DFT results

tetragonal uranium trialuminide (UAl3) (I4/mmm) / DFT (r2SCAN) / vF (rms) 3.45 10⁵ m/s / plasma frequency for light polarized along a 2.68 eV / plasma frequency ωp along b 2.68 eV / c-axis plasma energy ħω_p 4.32 eV
hexagonal ScNiAl (P-62m) / DFT (r2SCAN) / vF (rms) 3.86 10⁵ m/s
WIr2 (Pbcm) / DFT (r2SCAN) / vF (rms) 3.17 10⁵ m/s / plasma frequency for light polarized along a 3.02 eV / plasma frequency ωp along b 3.59 eV / c-axis plasma energy ħω_p 2.70 eV
Hf2GaAl (P4/mmm) / DFT (r2SCAN) / vF (rms) 6.23 10⁵ m/s / plasma frequency for light polarized along a 6.06 eV / plasma frequency ωp along b 6.06 eV / c-axis plasma energy ħω_p 5.13 eV
C15 LaIr2 / DFT (r2SCAN) / vF (rms) 3.99 10⁵ m/s / plasma frequency for light polarized along a 2.51 eV / plasma frequency ωp along b 2.51 eV / c-axis plasma energy ħω_p 2.51 eV
orthorhombic TaIr2 (Cmmm) / DFT (r2SCAN) / vF (rms) 4.35 10⁵ m/s / plasma frequency for light polarized along a 2.66 eV / plasma frequency ωp along b 4.47 eV / c-axis plasma energy ħω_p 3.79 eV
tetragonal Os2Al3 (I4/mmm) / DFT (r2SCAN) / vF (rms) 5.99 10⁵ m/s / plasma frequency for light polarized along a 5.15 eV / plasma frequency ωp along b 5.15 eV / c-axis plasma energy ħω_p 2.54 eV
cubic Co2WAl (Fm-3m) / DFT (r2SCAN) / vF (rms) 4.24 10⁵ m/s / plasma frequency for light polarized along a 3.97 eV / plasma frequency ωp along b 3.97 eV / c-axis plasma energy ħω_p 3.97 eV
rhombohedral Ta2MnAl3 (R-3m) / DFT (r2SCAN) / vF (rms) 2.29 10⁵ m/s / plasma frequency for light polarized along a 2.06 eV / plasma frequency ωp along b 2.06 eV / c-axis plasma energy ħω_p 2.23 eV
B2 ruthenium monosilicide / DFT (r2SCAN) / vF (rms) 11.54 10⁵ m/s / plasma frequency for light polarized along a 5.69 eV / plasma frequency ωp along b 5.69 eV / c-axis plasma energy ħω_p 5.69 eV
monoclinic TaRe2Rh3 (P2/c) / DFT (r2SCAN) / vF (rms) 4.52 10⁵ m/s
B2 rhodium aluminide (Pm-3m) / DFT (r2SCAN) / vF (rms) 7.73 10⁵ m/s / plasma frequency for light polarized along a 5.06 eV / plasma frequency ωp along b 5.06 eV / c-axis plasma energy ħω_p 5.06 eV